First-principles data

Task: estimate the GGA-PBE result for ordered Sn$_{0.2}$Si$_{0.8}$C (space group Cm).
Answer: orientationally averaged effective hole mass (harmonic average) 0.632 m₀

Q: What does GGA-PBE give for Sn3Si2GeC6 (space group Cm)?
A: The orientationally averaged effective hole mass (harmonic average) is 0.357 m₀, the G$_H$ is 110.8 GPa, the E$_{VRH}$ is 267.4 GPa, the highest Γ-point phonon frequency of the simulation cell is 769.0 cm^-1 and the SnSiC$_2$–SnGeC$_2$ mixing energy (R3m endmembers as reference) is -3.672 meV/atom.

Task: estimate the GGA-PBEsol result for Y$_2$Sc$_3$InAl$_2$N$_8$ (space group Pm).
Answer: orientationally averaged effective hole mass (harmonic average) 0.490 m₀ and YSc$_2$AlN$_4$–YIn$_2$AlN$_4$ mixing energy (R3m endmembers as reference) 14.87 meV/atom

Task: estimate the r²SCAN result for ordered InP$_{0.6}$Sb$_{0.4}$ (space group Cm) (remark: doubtful: the gap is so narrow that the bands may be inverted).
Answer: orientationally averaged effective hole mass (harmonic average) 0.061 m₀

Q: What does vdW-DF2 give for LiGaSe2 (space group I-42d)?
A: The orientationally averaged effective hole mass (harmonic average) is 0.455 m₀.

Q: What does GGA-PBE give for Sc3Al2N5 (space group C2/m)?
A: The orientationally averaged effective hole mass (harmonic average) is 0.427 m₀.

Task: estimate the PBE+D4 result for NaLiAg8Cl10 (space group P-1) (remark: doubtful).
Answer: orientationally averaged effective hole mass (harmonic average) 1.254 m₀

Q: What does r²SCAN give for InGaTe$_5$ (space group I$\bar{4}$)?
A: The orientationally averaged effective hole mass (harmonic average) is 0.334 m₀.